Computed values

HSE06+D3 run on Te₂O₂SeS [#6], +1% biaxial strain in the (001) plane finished: E_onset (α = 10 μm⁻¹) = 3.172 eV, reflectance at 589 nm = 25.08 %, refractive index at 589 nm = 3.007, 589 nm extinction coefficient = 0.000, refractive index at 193 nm = 1.525, 193 nm extinction coefficient = 1.913
r2SCAN run on Hf₂VSn [#123] finished: volume = 19 A^3/atom
PBEsol run on Mn₂HfTeO₈ [#65] finished: volume = 11 A^3/atom
HSE06 run on YPd [Pm-3m] finished: theoretical VBM–CBM gap = 0.0 eV
r2SCAN run on Sn₃Ge₇Si₂ [#8], -2% biaxial strain in the (010) plane finished: longest Ge–neighbour distance in the first coordination sphere = 2.622 Å, strain component in the direction normal to (010) = 1.048 %
HSE12 run on SrCaMn₈As₄ [#10] finished: theoretical VBM–CBM gap = 0.0 eV
PET-OMat-S (machine-learned potential) run on In3Ga4AlAs8 [Pm], +1% biaxial strain in the (010) plane finished: volume = 26 A^3/atom
HSE06 run on NbMn2Ga [Fm-3m], spins alternating (110) planes finished: theoretical VBM–CBM gap = 0.0 eV
TASK run on MnPd₃ [#194] finished: DOS within ~0.2 eV of EF = 0.728 states/eV per atom, maximum local spin moment = 4.341 μB [experimental value: MnPd3 (long-period Cu3Au-type superlattice, I4/mmm): ordered moment 4.1 μB (powder, for Mn, neutron diffraction)]
LDA run on Cu₇Sn₃ [#12], -1.5% uniaxial strain along [001] finished: DOS within ~0.2 eV of EF = 0.307 states/eV per atom
HSE06 run on LaIrPtSi₂ [#129] finished: DOS within ~0.2 eV of EF = 0.251 states/eV per atom
MACE-MPA-0 (machine-learned potential) run on PdAgCuO₄ [#74], +1% biaxial strain in the (001) plane, other dimensions held finished: strain energy = 1.470 meV atom⁻¹, mean in-plane stress (negative in compression) = 1.869 GPa
HSE06 run on Mn₃Fe₉NiPd₂ [#8], on the lattice of Mn3Fe9Co2Ni finished: theoretical VBM–CBM gap = 0.0 eV
r2SCAN run on In₅N₂As₂Sb [#160] finished: formation enthalpy = 0.0 eV atom⁻¹
PBEsol run on Hf₄Fe₃Ir [#123] finished: incompressibility = 192 GPa
GW (G0W0@PBE) run on yttrium tantalate [#115] finished: theoretical VBM–CBM gap = 3.7 eV [experimental value: YTaO4 (phase not stated): optical gap 5.0 eV (luminescence excitation spectrum)]
PBEsol run on In₂AlGaP₂As₂ [#46] finished: total energy with respect to the P2-ordered phase = 6.262 meV atom⁻¹
rVV10 run on Si4H11NO2Te [Pmn21] finished: volume = 14 A^3/atom
DD-r2SCANH run on LaYGeN₂O₂ [#156] finished: theoretical smallest direct gap = 3.343 eV
PET-OMat-S (machine-learned potential) run on Mn₃Sn₂ [#62], -2.25% biaxial strain in the (001) plane finished: volume = 17 A^3/atom
HSE06 run on Sr₂Ca₂Sb₂Se [#139] finished: volume = 35 A^3/atom
r2SCAN run on Hf₆TiMnPd₄ [#107], +1.5% shear strain between [110] and [001] (remark: not the ground state; doubtful) finished: net spin moment = 0.2 μB/atom
SCAN run on C₄H₃N₃ [#7], at 1.5 GPa finished: theoretical smallest direct gap = 4.627 eV
PBEsol+DMFT run on TaCoCu2Al4 [P4/mmm] finished: maximum PM-phase persistent d-shell moment = 0.360 μB, largest instantaneous d-shell moment m_inst = 1.439 μB, effective mass enhancement = 1.307